O at the Σ9 (221)[1-10] symmetric tilt grain boundary in fcc Ir, taking the place of iridium atoms, 2.25 solute atoms per square nanometre by r2SCAN → min. O-Ir interatomic distance, d_min 2.02 Å, O solute Bader net charge -0.83 e, GB expansion along the plane normal, referenced to the clean GB -0.02 Å